| compound | space group | system | theory | remark | result |
|---|---|---|---|---|---|
| CdLi2SiTe4 | I-4, #82 | strained +4.5% in shear between [100] and [001] | GGA-PBE | - | mean distance to the nearest neighbour 2.640 Å; shortest distance from Te to its first shell of neighbours 2.537 Å; longest distance from Te to its first shell of neighbours 2.870 Å |
| Sn2SrSi2 | P-3m1, #164 | - | GGA-PBE | doubtful | density of states within about 0.2 eV of the Fermi level 0.269 states/eV per atom |
| NiHf3Si4 | Pm, #6 | - | GGA-PBEsol | - | volume 15.8 Å³ per atom |
| MnSiN2 | Cm, #8 | uniaxial strain ε = -1.5% along [001] | GGA-PBEsol | - | largest spin moment on one atom 1.872 μB; energy relative to the unstrained cell 3.288 meV/atom; uniaxial stress, positive in tension -7.335 GPa |
| SnGeTe2 | R-3m, #166 | - | HSE06 | - | computed smallest direct gap 0.401 eV |
| GaIn2ScN4 | P3m1, #156 | - | GGA-PBEsol | - | volume 14.1 Å³ per atom |
| Ge2SeTe | - | 2D sheet, uniaxially strained in-plane by +1%, normal to a shortest lattice vector | r²SCAN+rVV10 | - | hole mass (harmonic mean over directions) 0.152 m_e; energy relative to the unstrained cell 0.181 meV/atom; uniaxial stress, positive in tension 0.331 N/m |
| Hf3S2Se3Te | P3m1, #156 | - | rev-vdW-DF2 | - | computed band gap 0.00 eV |